m-hafnium oxide, H–F complex (Hᵢ–F_O), at the O site with 4 Hf neighbors (average distance 2.20 Å), spin moment 1 μB in the -1 charge state and 0 μB in the -2 charge state, with the -1 charge state in a metastable structure / DD-r2SCAN (remark: it has rearranged away from the named sites; one charge is never the lowest (negative U); such barriers missed their lab check, and real ones can be far lower) / classical barrier for electron capture at charge state -1 (configuration-coordinate diagram): 0.00 eV / Marcus activation energy for electron capture by the defect in charge state -1: 0.01 eV